DFT results

r2SCAN+U predicts that LiMg2CoMn2O8 (P4_32_12) (element: Li) has a calculated energy gap E_g of the framework with all Li atoms removed of 1.34 eV.